Simulation summary

Crystal; Case; Theory; Remark; Bader charge of Ni (ground state) [e]; Bader charge of Ni (with the core hole, counting its charge) [e]
clean (110)-oriented NiAl surface; "surface Ni atom (bonded to 6 Al and 4 Ni, and to C of the adsorbate; level with the adsorbate-free surface's top heavy atom; one of 2 alike) beside intact adsorbed Cr(CO)6, coverage 1.08 × 10¹⁴ cm⁻²"; r²SCAN on r²SCAN+rVV10 geometries; at best metastable, as a reacted form is lower; -1.21; -0.56